Calculated properties

* cubic Sc2CuAg in Fm-3m: PW91 (remark: doubtful: it includes the strain energy of another functional's geometry) ScAg–ScCu mixing energy (Pm-3m endmembers as reference) 24.49 meV atom⁻¹